When Sc2AuAs [Cmcm, no. 63] is calculated with r²SCAN, the average volume per atom is 20.6 Å³/atom.

We ran r2SCAN+rVV10 on YMgAlSe4 [Imma, no. 74] and found that its mean Bader effective charge QB of Y is 1.96 e, its mean Bader effective charge QB of Mg is 1.68 e, its mean Bader effective charge QB of Al is 2.23 e and its mean Bader effective charge QB of Se is -1.47 e.